DFT results

[rev-vdW-DF2] α-cristobalite SiO2(101) with 4.9 single silanols per nm², band of the bend of CH bonded to two C and Ir (mixed with the skeletal bend at CH bonded to two C and Ir; the 2nd highest in wavenumber of 5 such; one mode per cell) at the reacting site after the step O-H* + Ir(MeCp)(chd) → O-Ir(chd)* + MeCpH (chd = 1,3-cyclohexadiene), 1.6 nm² cell (remark: not checked against measurements; the product may have lower forms): infrared intensity (per cell, field normal to the surface) = 4.0 km/mol
[r2SCAN+rVV10] H–Si(100)(2×1) with one Si–H bond per dimer atom, band of the rock of CH3 bonded to O (4 modes per cell) at the reacting site after the step Si-H* + Si(nPr)(OMe)3 → Si-Si(nPr)(OMe)2* + MeOH, slab model with a cell area of 1.2 nm² (remark: not checked against measurements; the product may have lower forms): infrared intensity (per cell, field normal to the surface) = 1.6 km/mol
[rev-vdW-DF2] OH-covered monoclinic HfO2(-111) (2.3 terminal OH nm⁻², 2.3 bridging OH nm⁻²), band of the skeletal bend at C bonded to Mo and O (mixed with the skeletal bend at Mo bonded to five C and O; the 3rd highest in wavenumber of 4 such; one mode per cell) at the reacting site after the step Mo(CO)6 → Mo(CO)5* + CO, slab model with a cell area of 1.3 nm² (remark: not checked against measurements; the product may have lower forms): infrared intensity (per cell, field normal to the surface) = 0.4 km/mol